Computed values

[PBE] WTe2, sheet: near-Fermi-level density of states (DOS, window half-width ≈ 0.2 eV) = 0.167 states/eV per atom
[PBEsol] Bi₂Sn₆AuPd in P2, +2.4% biaxial strain in the (100) plane, other dimensions held (remark: doubtful): near-Fermi-level density of states (DOS, window half-width ≈ 0.2 eV) = 0.408 states/eV per atom
[PBE] NbMoO4 in Cmmm: near-Fermi-level density of states (DOS, window half-width ≈ 0.2 eV) = 0.570 states/eV per atom
[optB88-vdW] Si₅C in I4̄m2, -2% uniaxial strain along [001]: near-Fermi-level density of states (DOS, window half-width ≈ 0.2 eV) = 0.024 states/eV per atom, E(ε) − E(0) = 3.447 meV/atom, uniaxial stress σ (positive in tension) = -3.269 GPa